[r²SCAN + Landauer transport] W substituting for Ru at the Σ3 (112)[1-10] symmetric tilt grain boundary in CsCl-type RuAl, solute coverage 1.15 atoms/nm² (remark: this method missed its lab check on pure metals' clean boundaries; may not be converged): segregation-induced change in GB specific resistance = 0.175 fΩ m², resistance–area product (RA) = 0.830 fΩ m², average probability of electron reflection = 53.0 %, Landauer G/A = 0.6390 ×10¹⁵ S/m²
[LAK + Landauer transport] B at the Σ5 (210)[001] symmetric tilt grain boundary in fcc Cu, interstitial solute, areal density 3.5 nm⁻² (remark: the same calculation in r2SCAN missed its lab check on pure metals' clean boundaries; may not be converged): segregation-induced change in GB specific resistance = 0.159 fΩ m², resistance–area product (RA) = 0.304 fΩ m², average probability of electron reflection = 26.0 %, Landauer G/A = 0.8547 ×10¹⁵ S/m²
[PBEsol + Landauer transport] interstitial O at the asymmetric 61.9° grain boundary (1 -5 5)/(-7 -1 1) (Σ17) in bcc Mo, site ranked 51 of 60 from the most stable by a learned potential, 0.71 solute atoms per nm² (remark: the same calculation in r2SCAN missed its lab check on pure metals' clean boundaries): segregation-induced change in GB specific resistance = -0.006 fΩ m², resistance–area product (RA) = 0.893 fΩ m², mean electron reflectance with the (1 -5 5) grain as the incident side = 51.4 %, mean electron reflectance with the (-7 -1 1) grain as the incident side = 53.8 %, Landauer G/A = 0.5892 ×10¹⁵ S/m²
[PBEsol + spin-orbit coupling + Landauer transport] H at the Σ11 (113)[1-10] symmetric tilt grain boundary in fcc Ir, interstitial, 8.16 solute atoms per nm² (remark: the same calculation in r2SCAN missed its lab check on pure metals' clean boundaries; may not be converged): segregation-induced change in GB specific resistance = 0.029 fΩ m², resistance–area product (RA) = 0.357 fΩ m², average probability of electron reflection = 40.9 %, Landauer G/A = 1.146 ×10¹⁵ S/m²